DFT results

When Ba3SrB24 (P4/mmm) is calculated with r2SCAN, the C11 is 406 GPa, the C12 is 23.4 GPa, the C13 is 23.8 GPa, the C33 is 405 GPa, the C44 is 104 GPa and the C66 is 107 GPa.
When BaMgSbH (P3m1) is calculated with r2SCAN+rVV10, the C11 is 91.8 GPa, the C12 is 30.4 GPa, the C13 is 19.8 GPa, the C33 is 41.7 GPa, the C44 is 30.8 GPa and the C14 is -10.0 GPa.
We ran r2SCAN+U on AgCoTeO6 (Cc) and found that its C44 is 34.8 GPa, its C55 is 32.5 GPa, its C66 is 74.9 GPa, its C15 is 10.7 GPa, its C25 is 2.5 GPa and its C35 is 13.7 GPa.
We ran r2SCAN+rVV10 on C24H26N2O14Zn2 (P-1) and found that its C11 is 27.3 GPa, its C12 is 14.1 GPa, its C13 is 26.8 GPa, its C22 is 51.9 GPa, its C23 is 26.8 GPa and its C33 is 56.1 GPa.